Simulation summary

Compound & System & Theory & Remark & Result \\
\hline
fluorinated (-111) face of monoclinic-phase HfO2 carrying 18.3 fluorine atoms per square nanometer & surface Hf atom (bonded to 3 F and 4 O, and to O of the adsorbate; 2.7 Å below the adsorbate-free surface's top heavy atom) beside adsorbed atomic O, at a coverage of 0.76/nm² & HSE06 ΔSCF on r2SCAN+rVV10 geometries & its lab check passed, but had no case like this; the surface is metastable, as it has a lower form; a bond of the surface opens; less sure for a transition metal in a compound & hafnium 4f7/2 core-electron binding energy shift (ΔCEBE) from the same level in the substrate 0.86 eV \\
H/Ru(0001) (1 ML, fcc hollow) & Hf atom (in C16H41HfN4, which has no bond to the surface; bonded to 4 N) of reacted Hf(NEt2)4 (turned into C16H41HfN4 (with H from the slab, with no bond to the surface)), at a coverage of 0.63/nm² & r2SCAN ΔSCF on r2SCAN+rVV10 geometries & not checked against measurements; other products may be lower; a charge-transfer final state, so the main line may lie higher; less sure for a transition metal in a compound & core-level Hf 4f7/2 binding-energy shift (relative to Hf bonded to 4 N in gaseous Hf(NEt2)4, after adding the adsorbate-free surface's work function) 1.02 eV; final-state (screening) part of the Hf 4f7/2 shift (relative to Hf bonded to 4 N in gaseous Hf(NEt2)4, after adding the adsorbate-free surface's work function) -1.63 eV \\
(110) surface of tungsten with a 2×1 superstructure of oxygen in threefold hollows at half-monolayer coverage & Hf atom (in C6H18HfN3; bonded to 3 N, and to 2 O of the surface) of the adsorbed product of the step Hf(NMe2)4 → Hf(NMe2)3* + NMe2*, at a coverage of 0.88/nm² & PBEsol ΔSCF on r2SCAN+rVV10 geometries & not checked against measurements; the product may have lower forms; less sure for a transition metal in a compound & ΔBE(Hf 4f7/2) + Φ(adsorbate-free surface), relative to Hf coordinated to 4 N in gaseous Hf(NMe2)4 0.55 eV \\
Mo(110), with half a layer of O in threefold hollows (2×1) & Hf atom (in C12H30HfN3; bonded to 3 N, and to 2 O of the surface) of reacted Hf(NEt2)4 (split into C12H30HfN3 (on O) and C4H10N (on Mo)), coverage 0.55 per nm² & r2SCAN ΔSCF on r2SCAN+rVV10 geometries & not checked against measurements; other products may be lower; less sure for a transition metal in a compound & core-level Hf 4f7/2 binding-energy shift (relative to Hf bonded to 4 N in gaseous Hf(NEt2)4, after adding the adsorbate-free surface's work function) 0.75 eV; initial-state part of the Hf 4f7/2 shift (relative to Hf bonded to 4 N in gaseous Hf(NEt2)4, after adding the adsorbate-free surface's work function) 2.39 eV; final-state (screening) part of the Hf 4f7/2 shift (relative to Hf bonded to 4 N in gaseous Hf(NEt2)4, after adding the adsorbate-free surface's work function) -1.64 eV \\
GaN(10-10) with one OH on each surface Ga atom and one H on each surface N atom & Hf atom (in C8H25HfN4; bonded to 4 N, and to 2 O of the surface) of reacted Hf(NMe2)4 (split into C6H18HfN3 (on O) and C2H7N (with H from the slab, with no bond to the surface)), at a coverage of 1.01/nm² & r2SCAN ΔSCF on r2SCAN+rVV10 geometries & not checked against measurements; other products may be lower; less sure for a transition metal in a compound & Hf 4f7/2 binding energy shift relative to Hf bonded to 4 N in gas-phase Hf(NMe2)4 -0.45 eV; initial-state core-level binding-energy shift of Hf 4f7/2 relative to Hf bonded to 4 N in TDMAH gas 0.48 eV; final-state term of the Hf 4f7/2 CLS (total minus initial-state part) relative to Hf bonded to 4 N in gaseous TDMAH -0.93 eV \\
clean Ge(100)-p(2×2) surface with asymmetric dimers & Hf atom (bonded to 4 N, and to 2 Ge of the surface) of intact adsorbed Hf(NMe2)4, at a coverage of 0.78/nm² & r2SCAN ΔSCF on r2SCAN+rVV10 geometries & not checked against measurements; less sure, as electrons probably drifted into a level that the hole pulls down; less sure for a transition metal in a compound & Hf 4f7/2 binding energy shift relative to Hf bonded to 4 N in gas-phase Hf(NMe2)4 0.85 eV; final-state term of the Hf 4f7/2 CLS (total minus initial-state part) relative to Hf bonded to 4 N in gaseous TDMAH -1.93 eV \\
(111) surface of TiN with a full NH overlayer where the next nitrogen layer would lie & Hf atom (bonded to 4 F, and to 3 N of the surface) of intact adsorbed HfF4, at a coverage of 1.08/nm² & PBEsol ΔSCF on r2SCAN+rVV10 geometries & not checked against measurements; an idealized termination; less sure for a transition metal in a compound & XPS chemical shift of Hf 4f7/2 vs. Hf bonded to 4 F in HfF4(g) (adsorbate-free surface work function added) -6.34 eV \\
Si-terminated bare CoSi2(111) surface (outermost trilayer Si-Co-Si) & Hf atom (bonded to 3 N and C, and to 3 Co and Si of the surface) of intact adsorbed HfCp(NMe2)3, at a coverage of 0.91/nm² & PBEsol ΔSCF on r2SCAN+rVV10 geometries & not checked against measurements; partly dissociated, with a bond stretched by over 18%; less sure for a transition metal in a compound & core-level Hf 4f7/2 binding-energy shift (relative to Hf bonded to 3 N and 5 C in gaseous HfCp(NMe2)3, after adding the adsorbate-free surface's work function) 0.76 eV \\
clean diamond(100) in the symmetric-dimer (2×1) structure & Hf atom (in C8H23HfN4; bonded to 4 N, and to C of the surface) of reacted Hf(NMe2)4 (split into C8H23HfN4 (on C) and H (on C)), at a coverage of 0.99/nm² & r2SCAN ΔSCF on r2SCAN+rVV10 geometries & not checked against measurements; other products may be lower; less sure for a transition metal in a compound & Hf 4f7/2 binding energy shift relative to Hf bonded to 4 N in gas-phase Hf(NMe2)4 0.46 eV; initial-state core-level binding-energy shift of Hf 4f7/2 relative to Hf bonded to 4 N in TDMAH gas 1.66 eV; final-state term of the Hf 4f7/2 CLS (total minus initial-state part) relative to Hf bonded to 4 N in gaseous TDMAH -1.20 eV \\
(0001) surface of β-Si3N4 with 6.0 F/nm² and 6.0 NH/nm² & Hf atom (in C11H13Hf; bonded to 11 C, and to F of the surface) of reacted HfCp2Me2 (split into C11H13FHf (with F from the slab, with no bond to the surface) and CH3 (on Si)), at a coverage of 0.67/nm² & HSE06 ΔSCF on r2SCAN+rVV10 geometries & not checked against measurements; other products may be lower; less sure for a transition metal in a compound & core-level Hf 4f7/2 binding-energy shift (relative to Hf bonded to 12 C in gaseous HfCp2Me2) 0.53 eV \\
clean Co(0001) surface & Hf atom (bonded to 4 I, and to 3 Co of the surface) of intact adsorbed HfI4, at a coverage of 1.19/nm² & PBEsol ΔSCF on r2SCAN+rVV10 geometries & not checked against measurements; about the mean of a spin-split line; less sure for a transition metal in a compound & XPS chemical shift of Hf 4f7/2 vs. Hf bonded to 4 I in HfI4(g) (adsorbate-free surface work function added) -2.52 eV \\